crystal & system & functional & remark & result \\
\hline
fluorinated (001) surface of monoclinic HfO$_2$ with a bridging F coverage of 7.6 nm⁻² & F atom (bonded to Hf of the surface) of reacted ClF3 (split into ClF2 (on O) and F (on Hf)), at a coverage of 0.95/nm² & HSE06 ΔSCF on r2SCAN+rVV10 geometries & not checked against measurements; one of several forms of this termination; the surface is metastable, as it has a lower form; other products may be lower & F 1s chemical shift referenced to gas-phase ClF$_3$, mean of 3 F bonded to Cl -3.28 eV \\
gaseous TiCp(NMe2) & name: (cyclopentadienyl)(dimethylamido)titanium & binary-encounter-Bethe (BEB) theory on G0W0 levels//ωB97X-D3(BJ) & not checked against measurements & total electron-impact ionization cross section Q$_{ion}$(50 eV) 25.0 Å²; total electron-impact ionization cross section Q$_{ion}$(70 eV) 26.1 Å²; total electron-impact ionization cross section Q$_{ion}$(100 eV) 25.3 Å²; total electron-impact ionization cross section Q$_{ion}$(200 eV) 19.9 Å²; total electron-impact ionization cross section Q$_{ion}$(500 eV) 11.7 Å²; total electron-impact ionization cross section Q$_{ion}$(1000 eV) 7.08 Å² \\